At the r²SCAN level, rhombohedral CaAg4ZnIn2 (space group R-3m, #166) shows a 400–700 nm absorption cross section per volume of a sphere in water in the small-particle limit of 15 μm²/μm³ and a 700–1350 nm absorption cross section per volume of a sphere in water in the small-particle limit of 3.8 μm²/μm³.
At the r²SCAN level, orthorhombic Au2Sb (space group Cmcm, #63) shows a 400–700 nm absorption cross section per volume of a sphere in water in the small-particle limit of 9.5 μm²/μm³ and a 700–1350 nm absorption cross section per volume of a sphere in water in the small-particle limit of 2.0 μm²/μm³.
At the r²SCAN level, orthorhombic Hf6MoIn5 (space group Cmmm, #65) shows a 400–700 nm absorption cross section per volume of a sphere in water in the small-particle limit of 12 μm²/μm³ and a 700–1350 nm absorption cross section per volume of a sphere in water in the small-particle limit of 5.2 μm²/μm³.
At the r²SCAN level, monoclinic Ba2RhZn2 (space group C2/m, #12) shows a 400–700 nm absorption cross section per volume of a sphere in water in the small-particle limit of 22 μm²/μm³ and a 700–1350 nm absorption cross section per volume of a sphere in water in the small-particle limit of 7.1 μm²/μm³.